Zn₃SSeTe (P3m1), neutral Se vacancy (VSe), 24-atom cell, chemical potentials of the pure elements
functional: PET-OMat-S (machine-learned potential)
energy of formation: 3.26 eV

Al$_3$Ga$_3$As$_4$Bi$_2$ (Cm), As$_{\mathrm{i}}$ (q = 0), 48-atom simulation cell, with respect to the elemental phases
functional: PBEsol+D3(BJ)
remark: doubtful: it includes the strain energy of another functional's geometry
energy of formation: 1.48 eV

CdZnTe$_2$ (P3m1), H$_{\mathrm{i}}$ (q = 0), 36-atom simulation cell, with respect to the elemental phases
functional: MACE-MPA-0 (machine-learned potential)
energy of formation: 1.18 eV

dhcp Pd, C$_{\mathrm{i}}$ (q = 0), 36-atom simulation cell, with respect to the elemental phases
functional: PET-MAD-S 1.6 (machine-learned potential)
energy of formation: 0.48 eV

Mo₃ReS₇Te (P3m1), neutral S vacancy (VS) (site 5 of 7), 36-atom cell, chemical potentials of the pure elements
functional: DFT-r2SCAN
remark: doubtful: it includes the strain energy of another functional's geometry
energy of formation: 2.97 eV

TaNb3Se8 (P2/m), neutral Se vacancy (site 4 of 4), 24-atom cell, from the pure elements
functional: SevenNet-l3i5 (machine-learned potential)
energy of formation: 2.56 eV

HfZrGeSiO$_8$ (I$\bar{4}$), Zr$_{\mathrm{Hf}}$ (q = 0), 48-atom simulation cell, with respect to the elemental phases
functional: DFT-PBE
remark: doubtful: it includes the strain energy of another functional's geometry
energy of formation: 0.08 eV

ZrNb$_3$B$_8$ (P6/mmm), V$_{\mathrm{B}}$ (q = 0) (site 1 of 2), 24-atom simulation cell, with respect to the elemental phases
functional: revPBE+SOC
remark: doubtful: it includes the strain energy of another functional's geometry
energy of formation: 0.88 eV

ZrTiN$_2$ (R$\bar{3}$m), Ti$_{\mathrm{Zr}}$ (q = 0), 28-atom simulation cell, with respect to the elemental phases
functional: DFT-PBE
remark: doubtful: it includes the strain energy of another functional's geometry
energy of formation: -0.01 eV

Sc$_2$InAlO$_6$ (R3), O$_{\mathrm{i}}$ (q = 0), 40-atom simulation cell, with respect to the elemental phases
functional: LAK
remark: doubtful: it includes the strain energy of another functional's geometry
energy of formation: 1.93 eV

SrCu4As2 (R-3m), neutral Cu vacancy (next to 4 As and 6 Cu), 28-atom cell, from the pure elements
functional: PET-OMat-S (machine-learned potential)
energy of formation: 0.09 eV

Hf5Al2C3 (R-3m), neutral C vacancy (site 2 of 2), 30-atom cell, from the pure elements
functional: DFT-PBE
remark: doubtful
energy of formation: 3.32 eV